compound & space group & functional & softest optical mode frequency at q = 0 (negative if unstable) [cm⁻¹] \\
\hline
Cu1 La1 Pd1 Zn1 & R3m & r²SCAN & 82.79 \\
Nb1 Si1 Ti1 & P4/nmm & PBEsol & 140.2 \\